DFT results

crystal; space group; theory; Vzz at the Ba nucleus [×10²¹ V/m²]; EFG asymmetry parameter η at the Ba site; magnitude of e²qQ/h at the Ba site [MHz]; highest-frequency Ba NQR line [MHz]; Vzz at the La nucleus [×10²¹ V/m²]; EFG asymmetry parameter η at the La site
In4Pd2LaBa; Amm2; r2SCAN meta-GGA; 5.46; 0.03; 31.1; 15.6; 12.6; 0.39